We ran r²SCAN+rVV10 on the reaction O-AlEt2* + OH → O-AlEt(CH2CH2)* + H2O (hydrogen abstraction by a radical; following O-H* + AlEt3 → O-AlEt2* + C2H6; the grafted Al is bonded to one O and one OH of the surface) on hydroxylated α-cristobalite SiO2(101) (single silanols, 4.9 OH/nm²) (1.63 nm² supercell) and found that its reaction zero-point energy change ΔZPE (infinitely separated reactants to infinitely separated products) is -0.05 eV.